Computed values

## GaN (gallium mononitride), (Cd_Ga–Mg_Ga) defect complex, overall spin moment 1 μB when the defect charge is -1, 0 μB when it is -2
HISS results
remark: the pair isn't bound at some charges; such values missed their lab check
photoluminescence linewidth at 0 K for recombination of a conduction-band electron with the defect in charge state -1: 0.43 eV
0 K emission peak width (FWHM) for capture of a VBM hole by the -2 charge state: 0.38 eV

## pristine (010) face of beta-Ga₂O₃, band of the rock of CH3 bonded to N (mixed with the antisymmetric deformation of CH3 bonded to N; the highest in wavenumber of 3 such; one mode per cell) at the reacting site after the step SiMe3(NMe2) → SiMe3* + NMe2*, 1.4 nm² per periodic cell
r2SCAN+rVV10 results
remark: such values missed their lab check in r2SCAN+rVV10; the product may have lower forms
harmonic normal-mode frequency: 1244 cm-1
harmonic band position after H → D exchange: 1051 cm-1

## gaseous WCl3, name: tungsten trichloride
G0W0@ωB97X-D3(BJ)//ωB97X-D3(BJ) results
remark: not checked against measurements
ionization energy of occupied level 1, counted from the highest, degenerate levels grouped: 8.6 eV
ionization energy of occupied level 2, counted from the highest, degenerate levels grouped: 9.6 eV
ionization energy of occupied level 3, counted from the highest, degenerate levels grouped: 12.1 eV
ionization energy of occupied level 4, counted from the highest, degenerate levels grouped: 12.5 eV
ionization energy of occupied level 5, counted from the highest, degenerate levels grouped: 12.7 eV
ionization energy of occupied level 6, counted from the highest, degenerate levels grouped: 13.2 eV

## bare (101̄0)-oriented β-Si₃N₄ surface, C atom (in C2H3O2; bonded to 2 O and C) of reacted acetic acid (split into C2H3O2 (on Si) and H (on N)), surface coverage 0.76 nm⁻²
r2SCAN ΔSCF on r2SCAN+rVV10 geometries results
remark: not checked against measurements; other products may be lower
initial-state C 1s binding energy shift with respect to C bound to 2 O and another C in gaseous AcOH: 3.38 eV

## zero-bias MIM junction of FE Hf₀.₅Zr₀.₅O₂(001) (Pca2_1) with Mo(110) on both sides, abrupt-interface single-domain slab with 8 cation planes, ordered cation arrangement, film lattice imposed in plane on bcc Mo, zero of polarization at cubic fluorite, 1/2 H inserted at the top interface per topmost cation, P toward the top electrode
LDA on r2SCAN+rVV10 geometries results
remark: not checked against measurements
out-of-plane electric field in the film (negative when opposite to the polarization): 1.6 MV/cm

## Ga dangling bond with N_3 back-bonding and an added Br, near the Si₃N₄/GaN interface on the polar faces, depth 0.6 Å in the GaN, Ga-polar (0001) face against Si₃N₄, interface 1
DFT (r2SCAN) results
remark: one site in one model; the site was built around H, so may be tight; a lower structure may be missing; the passivant also bonds to other atoms; not checked against measurements
passivation energy ΔE_pass w.r.t. molecular Br₂ at EF − E_VBM = Eg/2 in GaN (< 0 if exothermic): -0.23 eV
ΔEr of passivation by HBr releasing 1/2 H₂ (ΔEr < 0 exothermic), EF = midgap of GaN: 0.31 eV

## an extra Br atom in amorphous TiSi, in one cell, at the highest saddle of the easiest endless path, with nearby atoms Ti 2.42, Ti 2.52, Ti 2.55, Si 2.56, Ti 2.56, Si 2.77, Ti 2.77 Å away
DFT (r2SCAN) results
remark: a learned potential made the glass; no mode is imaginary here, as the unstable one also moves the host
vibrational frequency ν_min of Br (lowest of 3 modes, fixed host): 161 cm-1
rigid-host ν_vib(Br) for the middle of the three modes: 202 cm-1
wavenumber of the highest of three localised bromine modes in a rigid host: 226 cm-1

## stibnite (diantimony trisulfide), P_Sb defect, Wyckoff 4c, CN = 6 (S), d_avg = 2.84 Å
hybrid DFT (HSE06) results
remark: a lower state may be missing
maximum stable charge state, q_max: 2 e